compound; space group; case; experiment; functional; theoretical band gap [eV]
ordered Sn0.5Ge0.5O2; -; (001) surface slab, ~8 Å slab cut parallel to the {101} planes of the tetragonal parent structure; -; PBEsol; 0.99
rocksalt SYb; Fm-3m, No. 225; -; optical gap = 0.98 eV (optical spectroscopy); HSEsol; 0.56
TiMo3N4; P-6m2; -; -; LDA; 0.00
3R-MoS2; R3m, No. 160; two-dimensional structure, 1 monolayer; -; LDA (VWN); 1.78